First-principles data

According to r2SCAN, for the best-conducting or the mean polarisation, Ca3YO4 (Pm-3m) has an interband onset energy (interband ε₂ = 1, best-conducting or average polarisation) of 1.10 eV and a lowest plasmon energy ħω_p (highest-conductivity or averaged polarization) of 2.32 eV.